DFT results

r2SCAN ΔSCF on r2SCAN+rVV10 geometries gives a surface Si atom (bonded to 3 Si, and to Sb of the adsorbate; level with the adsorbate-free surface's top heavy atom) beside the adsorbed product of the step Si-H* + Sb(OEt)3 → Si-Sb(OEt)2* + EtOH on 2×1-reconstructed Si(100) slab with both atoms of every dimer singly H-terminated (0.85 nm⁻² coverage) (remark: its lab check passed, but had no case like this; the product may have lower forms; less sure, as electrons probably drifted into a level that the hole pulls down) a binding energy Eb of the silicon 2p3/2 level with respect to the vacuum level of the surface without adsorbates (calibrated to one measured line) of 103.88 eV, a ΔBE(Si 2p3/2) vs. the substrate peak of 0.03 eV and a core-hole screening contribution to the Si 2p3/2 BE shift relative to the substrate signal of 0.03 eV.

HSE06 ΔSCF on r2SCAN+rVV10 geometries gives a surface Si atom (bonded to 3 N, and to C of the adsorbate; 0.2 Å below the adsorbate-free surface's top heavy atom; one of 3 alike) beside reacted SiMe4 (split into C4H9Si (on Si) and 3 × H (on N)) on clean β-Si3N4(0001) surface (0.67 nm⁻² coverage) (remark: its lab check passed, but had no case like this; the surface is metastable, as it has a lower form; other products may be lower) a binding energy Eb of the silicon 2p3/2 level with respect to the vacuum level of the surface without adsorbates (calibrated to one measured line) of 107.08 eV and a ΔBE(Si 2p3/2) vs. the substrate peak of 0.27 eV.

r2SCAN ΔSCF on r2SCAN+rVV10 geometries predicts that a Si atom (in H6NSi2; bonded to 3 H and N; one of 2 alike) of reacted trisilylamine (split into SiH3 (on Ge) and H6NSi2 (on Si)) on bare Si0.5Ge0.5(100), with buckled dimers (p(2×2)) (coverage 0.82 per nm²) (remark: its lab check passed, but had no case like this; one random arrangement of the alloy; other products may be lower) has a binding energy Eb of the silicon 2p3/2 level with respect to the vacuum level of the surface without adsorbates (calibrated to one measured line) of 105.69 eV, a ΔBE(Si 2p3/2) vs. the substrate peak of 1.48 eV, a Si 2p3/2 initial-state shift vs. the substrate line of -0.17 eV and a core-hole screening contribution to the Si 2p3/2 BE shift relative to the substrate signal of 1.65 eV.

r2SCAN ΔSCF on r2SCAN+rVV10 geometries predicts that a Si atom (bonded to 2 C and 2 Cl) of intact adsorbed SiMe2Cl2 on clean Rh(111) surface (1.01 nm⁻² coverage) (remark: its lab check passed, but had no case like this; at best metastable, as a reacted form is lower) has a BE(Si 2p3/2) relative to the Fermi edge with single-line experimental calibration of 102.28 eV.

PBEsol ΔSCF on r2SCAN+rVV10 geometries gives a Si atom (bonded to 3 O and C) of intact adsorbed SiPh(OMe)3 on dried amorphous SiO2, with strained, exposed Si and 1.4 free OH per nm² (coverage 0.69 per nm²) (remark: its lab check passed, but had no case like this; one small patch, and a learned potential made the glass; the surface is metastable, as it has a lower form; at best metastable, as a reacted form is lower) a binding energy Eb of the silicon 2p3/2 level with respect to the vacuum level of the surface without adsorbates (calibrated to one measured line) of 108.41 eV and a ΔBE(Si 2p3/2) vs. the substrate peak of -0.16 eV.

r2SCAN ΔSCF on r2SCAN+rVV10 geometries predicts that a Si atom (bonded to 3 H and N, and to Ti of the surface) of intact adsorbed SiH3(NiPr2) on pristine (001) facet of C54-type TiSi2 (0.64 nm⁻² coverage) (remark: its lab check passed, but had no case like this; the thin slab distorts; the surface is metastable, as it has a lower form; a bond of the surface opens) has a BE(Si 2p3/2) relative to the Fermi edge with single-line experimental calibration of 100.28 eV, a ΔBE(Si 2p3/2) vs. the substrate peak of 1.30 eV, a Si 2p3/2 initial-state shift vs. the substrate line of 0.62 eV and a core-hole screening contribution to the Si 2p3/2 BE shift relative to the substrate signal of 0.68 eV.

HSE06 ΔSCF on r2SCAN+rVV10 geometries predicts that a Si atom (bonded to 4 Br, and to 2 O of the surface) of intact adsorbed SiBr4 on a-HfO2 (6.7 OH/nm²) (0.84 nm⁻² coverage) (remark: its lab check passed, but had no case like this; one small patch, and a learned potential made the glass; at best metastable, as a reacted form is lower) has a binding energy Eb of the silicon 2p3/2 level with respect to the vacuum level of the surface without adsorbates (calibrated to one measured line) of 107.59 eV.

PBEsol ΔSCF on r2SCAN+rVV10 geometries gives a Si atom (in C3H9Si; bonded to 3 C, and to O of the surface) of the adsorbed product of the step O-H* + SiMe3(NMe2) → O-SiMe3* + HNMe2 on hydroxylated α-Al2O3(0001) substrate with 5.1 × 10¹⁴ terminal and 5.1 × 10¹⁴ bridging OH groups per cm² (0.73 nm⁻² coverage) (remark: its lab check passed, but had no case like this; the product may have lower forms) a binding energy Eb of the silicon 2p3/2 level with respect to the vacuum level of the surface without adsorbates (calibrated to one measured line) of 105.65 eV.

RPBE ΔSCF on r2SCAN+rVV10 geometries gives a Si atom (in SiH2; bonded to 2 H, and to 3 Ta of the surface) of the adsorbed product of the step SiH2Cl* → SiH2* + Cl* (earlier: SiH2Cl2 dissociates at its bond to Cl) on bare Ta(110) (coverage 0.81 per nm²) (remark: its lab check passed, but had no case like this; the product may have lower forms) a BE(Si 2p3/2) relative to the Fermi edge with single-line experimental calibration of 98.93 eV.

r2SCAN ΔSCF on r2SCAN+rVV10 geometries predicts that a Si atom (in Cl3Si; bonded to 3 Cl, and to Pt of the surface) of reacted Si2Cl6 (split into Cl3Si (on Pt), Cl2Si (on Pt) and Cl (on Pt)) on bare Pt(111) (coverage 0.94 per nm²) (remark: its lab check passed, but had no case like this; other products may be lower) has a BE(Si 2p3/2) relative to the Fermi edge with single-line experimental calibration of 101.46 eV.

PBEsol ΔSCF on r2SCAN+rVV10 geometries gives a Si atom (in SiH2; bonded to 2 H, and to 2 O of the surface) of the adsorbed product of the step SiH3* → SiH2* + H* (earlier: SiH3(NiPr2) dissociates at its bond to NiPr2) on bare, unpassivated (101) surface of the anatase polymorph of TiO2 (0.86 nm⁻² coverage) (remark: its lab check passed, but had no case like this; the product may have lower forms) a binding energy Eb of the silicon 2p3/2 level with respect to the vacuum level of the surface without adsorbates (calibrated to one measured line) of 106.83 eV.

r2SCAN ΔSCF on r2SCAN+rVV10 geometries predicts that a Si atom (bonded to 4 H) of intact adsorbed SiH4 on AlN(0001) with a 3:4 ratio of adsorbed F to top-layer Al (1.00 nm⁻² coverage) (remark: its lab check passed, but had no case like this; the slab has an unscreened polarization field; the slab's own field lowers the top's lines by roughly 0.55 eV against the substrate's; a bond of the surface opens) has a binding energy Eb of the silicon 2p3/2 level with respect to the vacuum level of the surface without adsorbates (calibrated to one measured line) of 107.08 eV.

r2SCAN ΔSCF on r2SCAN+rVV10 geometries predicts that a Si atom (in SiH2; bonded to 2 H, and to O and Ge of the surface) of reacted Si2H6 (split into H3OSi (with OH from the slab, on Ge) and H4Si (with no bond to the surface)) on Ge(100)-(2×1):H,OH with one of each on every dimer and all OH along the same edge of the row (0.78 nm⁻² coverage) (remark: its lab check passed, but had no case like this; other products may be lower) has a binding energy Eb of the silicon 2p3/2 level with respect to the vacuum level of the surface without adsorbates (calibrated to one measured line) of 105.62 eV.

HSE06 ΔSCF on r2SCAN+rVV10 geometries gives a Si atom (bonded to 4 Cl, and to 2 O of the surface) of intact adsorbed SiCl4 on hydroxylated monoclinic ZrO2(-111) surface (4.5 bridging OH/nm²) (0.75 nm⁻² coverage) (remark: its lab check passed, but had no case like this; partly dissociated, with a bond stretched by over 18%; a bond of the surface opens) a binding energy Eb of the silicon 2p3/2 level with respect to the vacuum level of the surface without adsorbates (calibrated to one measured line) of 107.88 eV.

PBEsol ΔSCF on r2SCAN+rVV10 geometries predicts that a surface Si atom (bonded to 3 Co, and to O of the adsorbate; 0.3 Å above the adsorbate-free surface's top heavy atom) beside intact adsorbed RuO4 on CoSi2(111) (bare, Si-Co-Si termination) (0.91 nm⁻² coverage) (remark: its lab check passed, but had no case like this; partly dissociated, with a bond stretched by over 18%; may be in another magnetic state; at best metastable, as a reacted form is lower; a bond of the surface opens) has a BE(Si 2p3/2) relative to the Fermi edge with single-line experimental calibration of 99.50 eV and a ΔBE(Si 2p3/2) vs. the substrate peak of -0.08 eV.

PBEsol ΔSCF on r2SCAN+rVV10 geometries predicts that a surface Si atom (bonded to 6 Ni, and to Hf of the adsorbate; 1.4 Å below the adsorbate-free surface's top heavy atom) beside reacted HfI4 (split into HfI2 (on Ni and Si), I (on Ni) and I (on Si)) on bare NiSi(010), in the setting Pnma, whose b is the shortest axis (coverage 0.89 per nm²) (remark: its lab check passed, but had no case like this; the thin slab distorts; the surface is metastable, as it has a lower form; other products may be lower) has a BE(Si 2p3/2) relative to the Fermi edge with single-line experimental calibration of 99.70 eV and a ΔBE(Si 2p3/2) vs. the substrate peak of -0.06 eV.

r2SCAN ΔSCF on r2SCAN+rVV10 geometries gives a Si atom (in SiH; bonded to H, and to 3 Ir of the surface) of the adsorbed product of the step SiH3* → SiH2* + H* (earlier: SiH4 dissociates at its bond to H) on clean Ir(111) surface (0.98 nm⁻² coverage) (remark: its lab check passed, but had no case like this; one H had left the Si atom beforehand, which the equation doesn't show; the product may have lower forms) a BE(Si 2p3/2) relative to the Fermi edge with single-line experimental calibration of 99.60 eV.